{"formula": "TaC (tantalum carbide)", "sg": "#225", "case": "tungsten impurity atoms dissolved, rich conditions defined by equilibrium with the elemental solids or by vacancy formation energies falling to zero, other intermetallic or compound phases disregarded", "xc": "optB86b-vdW on r²SCAN geometries", "remark": "the same calculation in r2SCAN missed its lab check", "equilibrium activation energy for diffusion by the Ta vacancy mechanism, relative to its most stable site (Ta-rich limit) [eV]": 8.06, "equilibrium activation energy for diffusion by the Ta vacancy mechanism, relative to its most stable site (C-rich limit) [eV]": 7.46}